DFT results

Crystal & Symmetry & System & Theory & Remark & Result \\
\hline
Ti$_{8}$MoSi$_{3}$C$_{3}$ & P1, #1 & two solute atoms near each other & DFT-r2SCAN & doubtful: the reference from which the result counts may be unsound & pair interaction energy (negative = attractive) 0.032 eV \\
VMo2 & Cmcm & - & DFT-PBEsol & without LO-TO splitting & highest optical phonon frequency at Γ 289 cm^-1 \\
Ca$_{4}$BiTe$_{2}$I (100) & I4/mmm, #139 & film thickness 12.7 Å & DFT-PBEsol & - & surface formation energy 0.34 J m⁻² \\
Sc$_{5}$In$_{2}$Al & I4/mmm, #139 & Va$_\text{In}^{0}$, 32-atom supercell, elemental reference states & DFT-PBEsol & - & ΔE$_{f}$ 2.22 eV \\
MgZn$_{5}$GeO$_{8}$ & Immm, #71 & - & MACE-MPA-0 (machine-learned potential) & - & bulk modulus B$_{0}$ 144 GPa \\
HfPd$_{2}$P$_{2}$ & P$\bar{3}$m1, #164 & - & DFT-r2SCAN & - & near-Fermi-level density of states (DOS, window half-width ≈ 0.2 eV) 0.602 states/eV per atom \\
In$_{5}$N$_{2}$As$_{3}$ & Imm2, #44 & P$_\text{As}$ (site 1 of 2), sublattice concentration 1/9 & DFT-r2SCAN & - & unit-cell parameter a 3.966 Å; length of lattice vector b 20.38 Å; c 5.506 Å; mean distance between the dopant and its 4 nearest neighbours 2.539 Å; relative change in volume per atom -0.650 % \\
post-perovskite magnesium metagermanate & Cmcm, #63 & Co$_\text{Mg}$, sublattice concentration 1/6 & r2SCAN+rVV10 & - & cell spin magnetic moment 3 μB; largest local spin magnetic moment μ$_{spin}$ 2.591 μB \\
Sc2In3GaN6 & C2/m & (100) surface, 9.6 Å film & DFT-r2SCAN & doubtful & WF 4.16 eV \\
AgAlSSe & I212121 & Ge substituting for Al, 1 in 8 & BEEF-vdW & - & calculated largest eigenvalue gap in the neighborhood of the Fermi level 0.870 eV; calculated electronic gap between occupied and empty levels 0.000 eV \\
CaMn$_{2}$SnO$_{6}$ & R3, #146 & In$_\text{Sn}$, sublattice concentration 1/4 & DFT-r2SCAN & - & unit-cell parameter a 5.279 Å; c 14.02 Å; mean distance between the dopant and its 6 nearest neighbours 2.193 Å; relative change in volume per atom -1.800 % \\
YPtSi & Pnma & Hf substituting for Y, 1 in 8 & DFT-r2SCAN & - & near-Fermi-level density of states (DOS, window half-width ≈ 0.4 eV) 0.352 states/eV per atom \\
Cd$_{6}$STe$_{5}$ & P3m1, #156 & As$_\text{Te}$ (site 1 of 5), sublattice concentration 1/15 & DFT-HSE06 & doubtful & calculated largest eigenvalue gap in the neighborhood of the Fermi level 0.993 eV \\
ordered ReS₀.₅Te₁.₅ & P1̄ & 2D slab, number of layers: 2 & mTASK & - & electron affinity χ 3.54 eV \\
ordered PtS$_{0.25}$Se$_{1.75}$ & P3m1, #156 & Sb$_\text{Pt}$ (site 4 of 4), sublattice concentration 1/12 & PET-OMAD-S (machine-learned potential) & doubtful: it includes the strain energy of another functional's geometry & ΔE$_{sub}$ 0.65 eV \\
Cu2Al2Se2TeS & P1 & - & PBEsol+D3(BJ) & doubtful: it includes the strain energy of another functional's geometry & formation energy -0.47 eV/atom \\